DFT results

[r2SCAN meta-GGA] a-InGaZnO (In:Ga:Zn = 3:1:1), O atom (bonded to 3 In; 2.73 Å from the defect) at an O vacancy with one H 4.0 Å away (charge -1; as H on metal; the missing O was bonded to 2 In and 2 Zn; the metals nearest to the vacant site are Ga at 1.6 Å, In at 1.6 Å, Zn at 2.1 Å, Ga at 3.2 Å and Zn at 3.4 Å) (remark: not checked against measurements; a learned potential made the glass; it may ionize in a larger cell; metals trap two of the electrons, and in HSE06 such forms are almost never as stable as charge +1; without the cell's charged background, about 0.2 eV higher per unit of positive charge; with the core hole its sign may differ): initial-state ΔBE(O 1s) vs. the O mean in the defect-free film = -0.52 eV, O 1s binding energy shift in the initial-state approximation, relative to the same atom without the defect = -0.10 eV
[HSE06 hybrid DFT] P on Si's site with added H near the interface of pseudomorphic Si0.5Ge0.5 on Si(001), z = 3.4 Å into Si, with z = 0 at interface 1 (remark: one site in one model; shallow levels aren't counted; the passivant doesn't stay bonded at the defect; its depth differs with its charge): stable charge from the valence band maximum to the conduction band minimum of Si₀.₅Ge₀.₅ = 0.00 e
[r2SCAN+rVV10] BaZrO₃ (perovskite, 8 f.u.) with 1 Mg-for-Zr and 1 W-for-Zr substitutions, most favorable arrangement found, cell and ions relaxed, space group C2/m, referred to pseudo-cubic axes a ≤ b ≤ c (remark: this method missed its lab check; its symmetry isn't settled): soft-mode frequency along the a axis = 61 cm-1, soft phonon frequency for polarization along b = 61 cm-1, frequency of the c-polarised soft phonon = 78 cm-1, fraction of the a-axis ionic permittivity due to the soft mode = 0.37, soft-mode fraction of the ionic dielectric constant along b = 0.37, proportion of the ionic dielectric response along c arising from the soft phonon = 0.12
[PBEsol on rescaled r2SCAN geometries] Ta₅N₆ in P6₃/mcm, hexagonal, migration of the fluorine interstitial (remark: not checked against measurements; the real crystal is probably full of vacancies, unlike this ideal one): migration barrier for 3D diffusion without ZPE correction = 3.84 eV, migration energy E_m for three-dimensional diffusion including r2SCAN ZPE = 3.84 eV
[HSE06-D3(BJ)//r2SCAN+rVV10] (001) facet of SnF₄, ligand transfer F* + TiCl4 → Cl* + TiFCl3, which hands Cl to a top Sn atom (originally bonded to 6 F; already with 2 Cl in place of as many F), 1.65 nm^2 surface supercell (remark: not checked against measurements): adsorption energy before reaction (negative if bound) = -0.44 eV, ΔE_r from isolated reactants to desorbed products = 0.18 eV, reaction energy from the separated reactants to the adsorbed products, before desorption = 0.00 eV, product desorption energy = 0.18 eV
[harmonic transition-state theory on RPBE//rev-vdW-DF2] the reaction Si2Cl6* → 2 SiCl3* on Si-terminated Mo3Si(110) precovered with 3.0 PF3 per nm², 1.35 nm² cell (remark: the layer rearranges into a higher form than its reference, and a lower one may exist; any barrier to entering the layer is left out; only an estimate, as no saddle converged; may be too fast, as any rise to the separated fragments isn't counted): log10(reaction probability per collision from the gas) at 300 °C, site blocking by the layer ignored = -30.8
[DFT-LDA] Hf-substituted perovskite BaZrO₃ (6 Hf on Zr sites per 8 formula units), one quasi-random cell, stress-free, space group Pmma, pseudocubic axes a ≤ b ≤ c, single domain at 0 K and fixed strain (remark: the same calculation in r2SCAN+rVV10 missed its lab check; its symmetry isn't settled): average static dielectric constant = 42.0, static relative permittivity along the a axis = 42.6, static permittivity ε_b = 42.7, zero-frequency relative permittivity for E ∥ c = 40.7
[DD-PBE0 on HSE06 geometries] monoclinic zirconia in P2₁/c, monoclinic, carbon-silicon pair (CO–SiZr), charge -1, spin 1/2, on the O site with 4 Zr at a mean 2.21 Å, about C1 symmetry, nucleus: Zr with 6 O at 2.03 to 2.35 Å and 1 C at 2.35 Å, 2.35 Å from the atom with the most spin (remark: this charge is never the stable one): ⁹¹Zr nuclear quadrupole coupling constant (NQCC) = -34.7 MHz, atomic spin population (Voronoi partitioning) = 0.022 electrons